| Crystal | Space group | Theory | Result |
|---|---|---|---|
| MgCN2 | I-42d | r2SCAN+rVV10 | D_calc 1.98 g/cm3; E_hull (compound itself excluded from the hull) 113 meV/atom; atomisation energy per atom 5.46 eV atom⁻¹ |
| LaCo₄Ru | Cmmm, orthorhombic | DFT-r2SCAN | D_calc 8.60 g/cm3; E_hull (compound itself excluded from the hull) 93 meV/atom; atomisation energy per atom 4.84 eV atom⁻¹; N(E_F) 0.74 per eV per atom |
| NiHfSe₄ | P2/m, monoclinic | r2SCAN+rVV10 | D_calc 7.01 g/cm3; atomisation energy per atom 4.54 eV atom⁻¹; N(E_F) 0.314 per eV per atom |
| Cr₂InC | P6₃/mmc, hexagonal | DFT-r2SCAN | D_calc 7.07 g/cm3; E_hull (compound itself excluded from the hull) -11 meV/atom; atomisation energy per atom 4.26 eV atom⁻¹; N(E_F) 0.34 per eV per atom |